Sc3WC3 (Cmcm) was studied in DFT-r2SCAN, where its electrons per atom (filled shells, Sc 3d) equals 1.7, its electrons per atom (filled shells, W 5d) equals 4.7, its electrons per atom (filled shells, C 2p) equals 3.4 and its band centre from the Fermi level (filled shells, C 2p) equals -2.79 eV.